Computed values

SevenNet-0 (machine-learned potential) run on MnCoPdAu6 in Cm finished: volume = 16.7 Å³/atom